First-principles data

acid dissociation [Ag(C$_6$H$_5$N$_3$)(H$_2$O)$_3$]⁺ ⇌ [Ag(C$_6$H$_4$N$_3$)(H$_2$O)] + 2 H$_2$O + H⁺ in water, ligand, in any protonation state: benzotriazole by ωB97M-V/SMD//B3LYP-D4 with no outer waters and a literature proton hydration energy (remark: this method missed its lab check; the method's mean absolute error on like measurements is 4.1 log units; a structure keeps a stray imaginary mode) → acid ionization constant (pK_a) at 25 °C -0.2, Δ$_r$G° at 25 °C -1.3 kJ mol⁻¹
aqueous-phase H⁺ dissociation step from C$_2$H$_3$O$_2$S⁻ to C$_2$H$_2$O$_2$S²⁻, ligand, in any protonation state: thioglycolate by r2SCAN-D4/SMD//B3LYP-D4 with no outer waters and a literature proton hydration energy (remark: the same calculation in ωB97M-V/SMD missed its lab check; the method's mean absolute error on like measurements is 3.4 log units) → acid ionization constant (pK_a) at 25 °C 20.5
ionization equilibrium [SiO(OH)$_3$]⁻ ⇌ H⁺ + [SiO$_2$(OH)$_2$]²⁻ in water by ωB97M-V/SMD//B3LYP-D4 with no outer waters and a literature proton hydration energy (remark: this method missed its lab check; the method's mean absolute error on like measurements is 4.1 log units) → acid ionization constant (pK_a) at 25 °C 22.1, Δ$_r$G° at 25 °C 125.9 kJ mol⁻¹
the aqueous equilibrium [Pb(OH)2(H2O)2] ⇌ [Pb(OH)3]⁻ + H2O + H⁺ by ωB97M-V/C-PCM//B3LYP-D4 with no outer waters and a literature proton hydration energy (remark: the same calculation in ωB97M-V/SMD missed its lab check) → acid ionization constant (pK_a) at 25 °C 12.3
aqueous equilibrium [In(C6H5N3)(H2O)5]³⁺ + H2O ⇌ [In(C6H4N3)(H2O)6]²⁺ + H⁺, ligand, in any protonation state: benzotriazole by PBE0-D3(BJ)/SMD//B3LYP-D4 with no outer waters and a literature proton hydration energy (remark: the same calculation in ωB97M-V/SMD missed its lab check; the method's mean absolute error on like measurements is 4.1 log units) → acid ionization constant (pK_a) at 25 °C 5.4
aqueous deprotonation reaction [Bi(OH)2(H2O)4]⁺ → [Bi(OH)3] + H⁺ + 3 H2O by DLPNO-CCSD(T)/CBS//B3LYP-D4 plus ωB97M-V/SMD solvation with no outer waters and a literature proton hydration energy (remark: the same calculation in ωB97M-V/SMD missed its lab check; the method's mean absolute error on like measurements is 4.4 log units) → acid ionization constant (pK_a) at 25 °C -2.3
[SbCl$_3$(OH)]⁻ + H$_2$O = [SbCl$_3$(OH)$_2$]²⁻ + H⁺ (aqueous) by ωB97M-V/SMD//B3LYP-D4 with 12 explicit outer waters plus a DLPNO-CCSD(T) correction found without them (remark: the same calculation in ωB97M-V/SMD missed its lab check; the method's mean absolute error on like measurements is 1.9 log units; a species often fell apart among outer waters) → acid ionization constant (pK_a) at 25 °C 2.8
the aqueous equilibrium [MoCl(H2O)5]²⁺ ⇌ [MoCl(OH)(H2O)4]⁺ + H⁺ by ωB97M-V/C-PCM//B3LYP-D4 with no outer waters and a literature proton hydration energy (remark: the same calculation in ωB97M-V/SMD missed its lab check) → acid ionization constant (pK_a) at 25 °C -6.0
the aqueous equilibrium [In(OH)3(H2O)3] ⇌ [In(OH)4(H2O)]⁻ + H2O + H⁺ by PBE0-D3(BJ)/SMD//B3LYP-D4 with 12 explicit outer waters (remark: the same calculation in ωB97M-V/SMD missed its lab check; the method's mean absolute error on like measurements is 2.2 log units) → acid ionization constant (pK_a) at 25 °C 10.4
ionization equilibrium [Al(C$_3$H$_2$O$_4$)(H$_2$O)$_4$]⁺ ⇌ H⁺ + [Al(C$_3$H$_2$O$_4$)(OH)(H$_2$O)$_3$] in aqueous media, ligand, in any protonation state: malonate by ωB97M-V/SMD//B3LYP-D4 with 12 explicit outer waters (remark: this method missed its lab check; the method's mean absolute error on like measurements is 1.6 log units) → acid ionization constant (pK_a) at 25 °C 6.9, Δ$_r$G° at 25 °C 39.4 kJ mol⁻¹
deprotonation of [In(NO$_3$)(H$_2$O)$_5$]²⁺ in water to give [In(NO$_3$)(OH)(H$_2$O)$_4$]⁺ and H⁺, ligand, in any protonation state: nitrate by r2SCAN-D4/SMD//B3LYP-D4 with no outer waters and a literature proton hydration energy (remark: the same calculation in ωB97M-V/SMD missed its lab check; the method's mean absolute error on like measurements is 4.0 log units) → acid ionization constant (pK_a) at 25 °C -0.1
the aqueous equilibrium [Pt(OH)4(H2O)2] ⇌ [Pt(OH)5(H2O)]⁻ + H⁺ by r2SCAN-D4/SMD//B3LYP-D4 with 12 explicit outer waters (remark: the same calculation in ωB97M-V/SMD missed its lab check; the method's mean absolute error on like measurements is 2.6 log units) → acid ionization constant (pK_a) at 25 °C 3.7